First-principles data

compound & space group & case & method & work function [eV] \\
\hline
Al2 Ga1 P4 Sc1 & P4/mmm & (110) surface, slab thickness = 10.3 Å & r2SCAN & 4.73 \\